DFT results

| Compound | Space group | Method | Average volume per atom [Å^3/atom] |
|---|---|---|---|
| F<sub>6</sub>FeLiMg | P-31c | r2SCAN meta-GGA | 10.3 |